Simulation summary

crystal	symmetry	case	functional	ΔV/V [%]
CoNiSi4	No. 123	under an applied pressure of 3 GPa	DFT-PBEsol	-1.579